{"compound": "gaseous RhBr(CO)2", "system": "name: bromodicarbonylrhodium", "method": "binary-encounter-Bethe (BEB) theory on G0W0 levels//ωB97X-D3(BJ)", "remark": "not checked against measurements", "total electron-impact ionization cross section Q_ion(10 eV) [Å²]": 0.187, "total electron-impact ionization cross section Q_ion(12 eV) [Å²]": 1.21, "total electron-impact ionization cross section Q_ion(15 eV) [Å²]": 3.18, "total electron-impact ionization cross section Q_ion(20 eV) [Å²]": 6.25, "total electron-impact ionization cross section Q_ion(30 eV) [Å²]": 11.0, "total electron-impact ionization cross section Q_ion(50 eV) [Å²]": 14.9}
{"compound": "gaseous SiCl3(NHtBu)", "system": "name: (tert-butylamino)trichlorosilane", "method": "binary-encounter-Bethe (BEB) theory on G0W0 levels//ωB97X-D3(BJ)", "remark": "not checked against measurements", "total electron-impact ionization cross section Q_ion(10 eV) [Å²]": 0.0256, "total electron-impact ionization cross section Q_ion(12 eV) [Å²]": 0.326, "total electron-impact ionization cross section Q_ion(15 eV) [Å²]": 2.96, "total electron-impact ionization cross section Q_ion(20 eV) [Å²]": 9.19, "total electron-impact ionization cross section Q_ion(30 eV) [Å²]": 18.0, "total electron-impact ionization cross section Q_ion(50 eV) [Å²]": 25.1}
{"compound": "gaseous InHCl", "system": "name: chlorohydridoindium", "method": "binary-encounter-Bethe (BEB) theory on G0W0 levels//ωB97X-D3(BJ)", "remark": "not checked against measurements", "total electron-impact ionization cross section Q_ion(10 eV) [Å²]": 0.189, "total electron-impact ionization cross section Q_ion(12 eV) [Å²]": 0.649, "total electron-impact ionization cross section Q_ion(15 eV) [Å²]": 2.04, "total electron-impact ionization cross section Q_ion(20 eV) [Å²]": 4.07, "total electron-impact ionization cross section Q_ion(30 eV) [Å²]": 6.47, "total electron-impact ionization cross section Q_ion(50 eV) [Å²]": 8.32}
{"compound": "gaseous Nb(NtBu)Cl2", "system": "name: (tert-butylimido)dichloroniobium", "method": "binary-encounter-Bethe (BEB) theory on G0W0 levels//ωB97X-D3(BJ)", "remark": "not checked against measurements", "total electron-impact ionization cross section Q_ion(10 eV) [Å²]": 0.188, "total electron-impact ionization cross section Q_ion(12 eV) [Å²]": 0.847, "total electron-impact ionization cross section Q_ion(15 eV) [Å²]": 3.92, "total electron-impact ionization cross section Q_ion(20 eV) [Å²]": 9.94, "total electron-impact ionization cross section Q_ion(30 eV) [Å²]": 18.0, "total electron-impact ionization cross section Q_ion(50 eV) [Å²]": 24.3}
{"compound": "gaseous Al(SiH3)3", "system": "name: tris(silyl)aluminium", "method": "binary-encounter-Bethe (BEB) theory on G0W0 levels//ωB97X-D3(BJ)", "remark": "not checked against measurements", "total electron-impact ionization cross section Q_ion(10 eV) [Å²]": 0.266, "total electron-impact ionization cross section Q_ion(12 eV) [Å²]": 1.24, "total electron-impact ionization cross section Q_ion(15 eV) [Å²]": 4.39, "total electron-impact ionization cross section Q_ion(20 eV) [Å²]": 9.40, "total electron-impact ionization cross section Q_ion(30 eV) [Å²]": 15.3, "total electron-impact ionization cross section Q_ion(50 eV) [Å²]": 18.3}
{"compound": "gaseous MoFCl", "system": "name: chlorofluoromolybdenum", "method": "binary-encounter-Bethe (BEB) theory on G0W0 levels//ωB97X-D3(BJ)", "remark": "not checked against measurements", "total electron-impact ionization cross section Q_ion(10 eV) [Å²]": 0.132, "total electron-impact ionization cross section Q_ion(12 eV) [Å²]": 0.611, "total electron-impact ionization cross section Q_ion(15 eV) [Å²]": 1.96, "total electron-impact ionization cross section Q_ion(20 eV) [Å²]": 4.31, "total electron-impact ionization cross section Q_ion(30 eV) [Å²]": 7.26, "total electron-impact ionization cross section Q_ion(50 eV) [Å²]": 9.56}